According to r²SCAN, IrMoNbPt (Pmmm) has a reflectance (450 nm) of 61 %, a reflectance (550 nm) of 60 %, a reflectance (633 nm) of 60 % and a reflectance (650 nm) of 60 %.
At the r²SCAN level, RhSnBi (F-43m) shows a reflectance (450 nm) of 42 %, a reflectance (550 nm) of 56 %, a reflectance (633 nm) of 60 % and a reflectance (650 nm) of 60 %.